orthorhombic perovskite barium cerium oxide (001) surface (Pnma), t_film = 12.4 Å | PET-OMat-S (machine-learned potential) | surface energy: 0.76 J/m²